Computed values

We ran PBEsol0 on monoclinic W2InNaO8 (P2) (remark: doubtful: it includes the strain energy of another functional's geometry) and found that its energy relative to the P2/c order with 0% unlike pairs is 7.516 meV/atom.